Computed values

According to HSE06, interstitial N in monoclinic ZrO2 (P21/c) (charge 0, spin 1/2, about C1 symmetry, nucleus: Zr with 7 O at 2.05 to 2.35 Å and 1 N at 2.74 Å, 2.74 Å from the atom with the most spin) (remark: this charge is never the stable one; the isotropic part is numerically unsure by about 3 MHz; the isotropic part lacks core polarization) has a ⁹¹Zr isotropic hyperfine coupling constant of 6.69 MHz.
According to DD-PBE0 on HSE06 geometries, the vacancy-Al pair (Va_O–Al_Zr) in ZrHfO4 (Pc, monoclinic) (polar orthorhombic phase, Hf and Zr in alternate (001) planes, charge +2, spin 1/2, on the O site with 2 Hf and 2 Zr at a mean 2.19 Å, about C1 symmetry, nucleus: Zr with 7 O at 2.04 to 2.29 Å, 3.69 Å from the atom with the most spin) (remark: the isotropic part is numerically unsure by about 3 MHz; the isotropic part lacks core polarization) has a ⁹¹Zr isotropic hyperfine coupling constant of 3.29 MHz.